Computed values

Ti₄Ru₃Cu (Pmmm, #47), hafnium at the titanium position (HfTi) (next to 4 Cu and 4 Ru), sublattice concentration 1/16
functional: hybrid DFT (HSE06)
D(E) averaged from about 0.4 eV below to about 0.4 eV above E_F: 0.421 states/eV per atom

CrP2 (C2/m), (100) surface, 14.1 Å film
functional: DFT (r2SCAN)
mean nearest-neighbour distance: 2.302 Å
geometric slab thickness excluding atomic radii: 12.46 Å
minimum distance between any two atoms: 2.191 Å

Sr2Pd3Ge (R-3m), neutral Pd-on-Ge antisite, 24-atom cell, from the pure elements
functional: hybrid DFT (HSE06)
remark: doubtful: it includes the strain energy of another functional's geometry
defect formation enthalpy ΔH_f: -0.1 eV

Bi₂S₂Se (Immm, #71)
functional: hybrid DFT (HSE06)
computed band gap: 1.2 eV

In₄Ga₂AlAs₇ (Cm, #8), neutral gallium-site vacancy (VGa) (site 1 of 2), supercell of 42 atoms
functional: hybrid DFT (HSE06)
computed HOMO-LUMO gap: 0.000 eV

Sn5Se6 (C2/m)
functional: rev-vdW-DF2
D(E) averaged from about 0.4 eV below to about 0.4 eV above E_F: 0.458 states/eV per atom
shear modulus (VRH average): 17.96 GPa
E_Hill: 46.06 GPa
Poisson's ratio (Hill): 0.282

Ru2AlSi (P4/mmm), Ir substituting for Ru, 1 in 16
functional: PET-MAD-S 1.6 (machine-learned potential)
energy of substitution: -0.5 eV

Pd₄NiAlP (P4/mmm, #123), neutral native nickel interstitial (Niᵢ), pure-element reservoirs, 28-atom supercell
functional: PET-OMat-S (machine-learned potential)
defect formation enthalpy ΔH_f: 1.3 eV